{"formula": "CsBa₆TiRu₄O₁₈", "sg": "P-3m1, no. 164", "xc": "HSE06", "computed electronic band gap [eV]": 0.0}
{"formula": "CaBi₂O₆", "sg": "P-31m, no. 162", "xc": "HSE06", "E_f [eV per atom]": -1.3}
{"formula": "Lu₈Ge₃RuO₂₀", "sg": "P1, no. 1", "case": "(10-1) surface plane", "xc": "r2SCAN", "γ_surf [J/m^2]": 1.0}
{"formula": "Cs₂Zn₃S₄", "sg": "Ibam, no. 72", "xc": "an optimally tuned hybrid (PBE-based)", "tuned percentage of short-range HF exchange [%]": 31.4, "spread of the Wannier function used for tuning [Å²]": 2.82}